| formula | system | method | remark | initial-state O 1s core-level shift (CLS) from the mean O binding energy in the defect-free film [eV] | O 1s BE shift (initial state only, same atom, defective minus pristine) [eV] |
|---|---|---|---|---|---|
| amorphous InGaZnO4 generated with a cooling rate of 3 K/ps | O atom (bonded to 2 In and 1 Zn; 3.05 Å from the defect) at an O vacancy (charge 0; the missing O was bonded to 2 In and 1 Ga; nearest metals Ga at 1.5 Å, In at 1.8 Å, In at 2.4 Å, Zn at 3.2 Å and Zn at 3.2 Å) | DFT-r2SCAN | not checked against measurements; a learned potential made the glass; with the core hole its sign may differ | -0.12 | 0.29 |